| Crystal | Space group | Case | Theory | Remark | Result |
|---|---|---|---|---|---|
| gaseous MoSF2⁺ | - | doublet, cation of: difluorosulfidomolybdenum | ωB97X-D3(BJ) | - | ZPE 0.172 eV |
| Y_Mo+V_S defect complex in free-standing 2H-MoS₂ single layer | - | - | DFT-HSE06 | a charge is only barely stable; such values missed their lab check | E(+1/0) - E_VBM 0.10 eV; E_CBM - E(+1/0) 2.12 eV; ε(+1/0) vs. vacuum -6.28 eV |
| Cs | Im-3m | r2SCAN structure | HSE06 + Boltzmann transport with a constant mean free path | the same calculation in r2SCAN missed its lab check | 1/(e·abs(mean R_H)) at 295 K 0.816 ×10²² cm⁻³; Hall mobility at 295 K normalized to a 1 nm mean free path 2.44 cm²/(V s) |
| rupture of the silicon–oxygen bond of the low-k organosilicate model compound Si(CH₃)₂(OH)-OH by HF in an aqueous medium | - | 3 additional explicit waters, etchant concentration 1 mol/L, direct mechanism with no adduct formation, alternative to the lowest-energy path located | LC-ωPBE-D3(BJ)/SMD//B3LYP-D4 | this method missed its lab check | ΔG‡ at 25 °C (maximum rise in G from the reactants or any prior minimum) 98.3 kJ mol⁻¹ |
| interstitial O in amorphous In-Ga-Zn-O with an In:Ga:Zn atomic ratio of 3:1:2 | - | - | DD-PBE0 | a learned potential made the glass; not checked against measurements, and a related check on crystals missed | spread (1σ) of the 0/-2 defect transition level over sites 0.16 eV; SD over sites of the (0/-2) CTL above the VBM 0.16 eV |
| diamond cubic Si | Fd-3m | As on Si's site next to interstitial Si, in its lowest form at each charge | DFT-r2SCAN | the pair may not be bound | lowest eigenvalue of the elastic dipole tensor in charge state +3, with the Fermi level at the VBM (positive for lattice expansion) 8.6 eV; middle of the three eigenvalues of the elastic dipole P, charge state q = +3, Fermi level pinned at the VBM, P > 0 for expansion 9.6 eV; highest principal component of the elastic dipole tensor, P_max (charge state +3, Fermi level at the valence band maximum, positive for expansion of the host) 10.3 eV |
| wurtzite AlN with 8.33% Gd on the cation sublattice | - | (0001)-oriented film at +2% biaxial strain, single Al₄₄Gd₄N₄₈ special quasirandom structure, monodomain | DFT-PBEsol | not checked against measurements | stiffness tensor element c11 304 GPa; stiffness tensor element c12 113 GPa; stiffness tensor element c13 109 GPa; stiffness tensor element c33 261 GPa; stiffness tensor element c44 106 GPa |
| non-crystalline HfO₂ carrying 6.7 OH per nm² of surface | - | surface Hf atom (bonded to 6 O, and to F of the adsorbate; 3.3 Å below the adsorbate-free surface's top heavy atom) beside intact adsorbed CHF3, θ = 0.84 nm⁻² | PBEsol ΔSCF on r2SCAN+rVV10 geometries | its lab check passed, but had no case like this; one small patch, and a learned potential made the glass; its calibration, in a metal, may not carry over; less sure for a transition metal in a compound | hafnium 4f7/2 ionisation energy referred to the adsorbate-free surface's vacuum level after calibration against a single measured line 20.48 eV |
| noncrystalline SiO₂ surface with 4.1 OH per 100 Å² | - | etch step (*O)2SiF2 + COF2(g) → (*O)SiF3 + *OCOF (COF2 breaking the Si-O back bond; once the site has reacted with 1 HF), cleavage of the 1.61 Å bond of the Si initially coordinated by F at 1.57 and 1.58 Å and O at 1.59 and 1.61 Å, cell area 1.45 nm² | HSE06-D3(BJ)//r2SCAN+rVV10 | not checked against measurements; one patch of a glass that a learned potential made; one site of one small amorphous model; the surface is metastable, as it has a lower form | reactant adsorption energy (negative if bound) -0.53 eV; energy change on forming the product from the separated reactants -0.50 eV; reaction energy ΔE at the best site identified (product minus isolated reactants) -0.78 eV |
| alpha-quartz GeO2 | P3121 | As on Ge's site | r2SCAN with HSE06 band edges | this method missed its lab check on levels | zero-phonon line energy E_ZPL for capture of a hole by the defect with charge -1 3.85 eV; lattice relaxation energy for hole capture by the -1 charge state 2.20 eV; average vibrational quantum for hole capture by a center of charge -1 30 meV; S (Huang–Rhys, lower bound) for h⁺ capture at q = -1 74.1; classical activation energy for non-radiative capture of a hole by the defect with charge -1 0.31 eV; emission FWHM at 300 K for hole capture in charge state -1 0.83 eV |
| cleavage of SiH₂N(CH₃)₂* into N(CH₃)₂* and SiH₂* on MnP-type RhSi(011) terminated by Si (axis convention b < a < c) | - | - | harmonic transition-state theory on r2SCAN+rVV10//rev-vdW-DF2 | the same calculation in rev-vdW-DF2 missed its lab check on barriers | log10 k_f(200 °C) in s⁻¹ 6.6; log10 k_f(300 °C) in s⁻¹ 7.8; log10 k_f(400 °C) in s⁻¹ 8.7; log10 of the site-normalized backward rate constant in s⁻¹ at unit coverages, 300 °C 11.3 |
| gas-phase reaction Y(triaz)3 → Y(triaz)2 + triaz | - | triaz: 1,3-diisopropyltriazenido | PBE0-D3(BJ) | not checked against measurements; the functionals disagree widely | bond dissociation energy at 298 K (as an enthalpy) 467.8 kJ mol⁻¹; reaction entropy at 298 K and 1 bar 259 J/(mol K) |